Simulation summary

RPBE on rescaled r2SCAN geometries predicts that a free-standing (100) slab, 3.06 nm thick, of ruthenium monosilicide (space group Pm-3m) (21 atomic layers, both faces Si-terminated, 300 K, current along [011]) (remark: not checked against measurements) has a ballistic conductance per width (Fermi level shifted by -0.2 eV) of 21.0 G₀/nm, a ballistic conductance per width (Fermi level shifted by -0.1 eV) of 20.2 G₀/nm, a ballistic conductance per width (Fermi level shifted by +0.1 eV) of 18.1 G₀/nm and a ballistic conductance per width (Fermi level shifted by +0.2 eV) of 18.3 G₀/nm.

rev-vdW-DF2//r2SCAN+rVV10 predicts that SiMe3(NMe2) adsorbed on β-Si3N4(10-10) with 4.5 NH2 and 4.5 NH per nm² (coverage 0.76 per nm², intact) (remark: not checked against measurements) has an adsorption energy (negative if bound) of -0.65 eV.

DFT-HSE06 predicts that a substitutional Cr atom (Cr$_\text{C}$) in diamond (carbon) (net spin 2 μB at charge 0 and 1 μB at charge -1) has a mass-weighted displacement ΔQ between the charge states (0/-1) of 0.18 amu^½ Å and a largest displacement of an atom between the charge states (0/-1) of 0.01 Å.

DFT-r2SCAN predicts that zirconium(IV) oxide (space group Pca2$_1$) (polar orthorhombic structure, axes b < c < a, in tension along [001], other stresses relaxed) (remark: not checked against measurements; the functionals may not fail in the same way) has an engineering tensile strain at the peak stress of 7.9 %.

PBEsol ΔSCF on r2SCAN+rVV10 geometries predicts that a surface Mg atom (bonded to 4 O, and to 2 F of the adsorbate; level with the adsorbate-free surface's top heavy atom) beside the adsorbed product of the step WF6 → WF5* + F* on clean (100) surface of MgO (coverage 0.71 per nm²) (remark: its lab check passed, but had no case like this; the product may have lower forms) has a core-level Mg 2p3/2 binding-energy shift (relative to the substrate's own line) of 0.64 eV.

r2SCAN with semicore states gives an O atom (bonded to 1 In and 3 Zn at 1.93 to 2.18 Å) in amorphous In-Zn oxide (In:Zn = 1:5) (defect-free, quenched sample 3) (remark: such values missed their lab check; a learned potential made the glass) a quadrupole coupling C_Q of ¹⁷O of -4.61 MHz.

r2SCAN+rVV10//rev-vdW-DF2 predicts that adsorbed OOH on Ir(111) with preadsorbed CH$_2$CHCH$_2$ at 2.9 per nm² (1.03 nm² cell) (remark: the same calculation in rev-vdW-DF2 missed its lab check on clean surfaces; an adsorbed state may be short-lived) has a formation energy (against H2O(g) and H2(g)) of 3.28 eV.

transition-state theory on r2SCAN+rVV10 predicts that the reaction Si-H + HCl → Si-Cl + H2 of one molecule with one Si-H bond in a-Si:H with 10 at.% H (H$_{12}$Si$_{108}$ model) (at one 1.5 Å bond picked as typical, with the attacked Si bonded to H at 1.50, Si at 2.38, Si at 2.39 and Si at 2.41 Å, and the leaving H to 1 Si) (remark: not checked against measurements; a learned potential made the glass; may be several orders of magnitude too high; no tunnelling or back reaction) has a log10 of the rate constant in s⁻¹ (once the molecule is beside the bond, 25 °C) of 6.2.